DFT results

NaLi3ScNbN4 in Pm | PBEsol (remark: doubtful: the cell and its end members may not have kept one structure) | energy of mixing from Li4ScNbN4 and Na4ScNbN4 in the P2/m structure: 52.30 meV/atom
(110)-oriented YSc2N3 surface in I4/mmm, 9.3 Å film | HSE06 | calculated band gap: 1.00 eV
B2 KBr, chlorine substituting for bromine, 1 in 16 | r2SCAN | lattice constant a: 3.963 Å | mean distance from the doped site to its 8 nearest neighbours: 3.387 Å | change in volume per atom: -0.858 %
(100)-oriented Si3C2Ge surface in Imm2, 8.0 Å film | PBEsol | surface energy: 1.62 J/m²
tetragonal perovskite SrHfO3 | PBE | lattice constant a: 5.779 Å | lattice constant c: 8.325 Å | density: 7.504 g/cm³ | mean distance to the nearest neighbour: 2.194 Å | shortest distance between two atoms: 2.081 Å; vs experimental value: SrHfO3 (orthorhombic perovskite, Pnma): density 7.6 g/cm³
(11-20)-oriented Li4CdP2 surface in R-3m, 10.9 Å film | HSE06@PBE | calculated band gap: 1.46 eV
(010)-oriented TiRuO4 surface in Cmmm, 6.6 Å film | HSE06 | magnetic moment: 0.33 μB per atom
(100)-oriented ThCr2Si2-type BaCu2S2 surface, 5.8 Å film | rSCAN | work function: 3.59 eV
Hf2ZrAl in Pmm2 | r2SCAN | lattice constant a: 3.150 Å | lattice constant b: 4.972 Å | lattice constant c: 5.332 Å
(0001)-oriented omega-Zr surface, 5.2 Å film | r2SCAN | surface energy: 2.26 J/m²; vs experimental value: Zr (α (hcp), P63/mmc): mean surface energy 1.9 J/m²
(010)-oriented AgTlSe surface in Pnma, 7.0 Å film | PBE | ionization energy: 4.74 eV
(100)-oriented LiSbTe2 surface in P-42_1m, 14.6 Å film | PBEsol | ionization energy: 4.93 eV
HfTiSe4 in P-3m1, neutral titanium vacancy, 24-atom cell, from the pure elements | LDA (remark: doubtful: it includes the strain energy of another functional's geometry) | formation energy: 5.77 eV
TaVS4 in P-6m2 | PBE+D3(BJ) | density of states within about 0.4 eV of the Fermi level: 0.529 states/eV per atom | spin polarisation near the Fermi level: -14.06 % | largest spin moment on one atom: 0.814 μB
hexagonal Laves phase LuOs2, tantalum substituting for lutetium, 25% Ta | optB88-vdW | density of states within about 0.4 eV of the Fermi level: 0.905 states/eV per atom
BiSbTe3 in R3m, 2D form, 2 layers | PBE+D3 | calculated smallest direct gap: 0.492 eV